Calculated properties

Pt2ZnGa2 (space group P-3m1), (01-11) surface plane / r2SCAN / specific surface energy 1.04 J/m²
TiV2C3 (space group P-3m1), spin-orbit: if heavy / linear response in r²SCAN / λep 0.81